First-principles data

With r2SCAN+U, we obtain for CaCo3Si4O12 in P1 a net moment of 0.00 μB per atom.
With r²SCAN, we obtain for Np3CaRb2O12 in C2/m a net moment of 0.06 μB per atom.
Calculations on Ga2FeMn in P4/mmm with r²SCAN yield a net moment of 0.00 μB per atom.
Calculations on Gd5Ir2 in C2/c with r²SCAN yield a net moment of 0.00 μB per atom.
With r²SCAN, we obtain for Ga3CoY4 in Pmm2 a net moment of 0.13 μB per atom.
Calculations on VCr3Te8 in P-1 with r2SCAN+rVV10 yield a net moment of 0.73 μB per atom.
With r²SCAN, we obtain for Ni3Hf2 in I4/mmm a net moment of 0.00 μB per atom.
With r²SCAN, we obtain for PdIrSr6Ba2 in Fm-3m a net moment of 0.16 μB per atom.
Calculations on SnCrF4 in C2/c with r2SCAN+U yield a net moment of 0.67 μB per atom.
Calculations on Rb3Ca2NpO6 in C2/m with r²SCAN yield a net moment of 0.17 μB per atom.
Calculations on PuCoBr6 in C2/m with r2SCAN+U+rVV10 yield a net moment of 0.00 μB per atom.
Calculations on InRhNiMn in F-43m with r²SCAN yield a net moment of 1.26 μB per atom.
With r2SCAN+U+rVV10, we obtain for CrBa2RbCl8 in P-1 a net moment of 0.00 μB per atom.
Calculations on ScMn6As4 in P-6m2 with r²SCAN yield a net moment of 0.07 μB per atom.
Calculations on NiFe8Y3 in R-3m with r²SCAN yield a net moment of 1.53 μB per atom.
With r²SCAN, we obtain for CuPd8V2 in C2/m a net moment of 0.32 μB per atom.